First-principles data

NbSi2 (niobium disilicide) (P6222, no. 180), O interstitial (O_i), at 1 bar O2, assuming no compound formation by r2SCAN (remark: not checked against measurements) -> log10 of the oxygen solubility (atoms per host atom) at 400 °C -2.0, log10 of the oxygen solubility (atoms per host atom) at 800 °C -3.0
Ti2AlN (P63/mmc), interstitial O, under 1 bar each of H2O and H2, if no compound forms by RPBE on rescaled r2SCAN geometries (remark: not checked against measurements; beyond the dilute limit, so only a formal value) -> log10 of the oxygen solubility (atoms per host atom) at 100 °C 8.6, log10 of the oxygen solubility (atoms per host atom) at 400 °C 3.6, log10 of the oxygen solubility (atoms per host atom) at 800 °C 1.4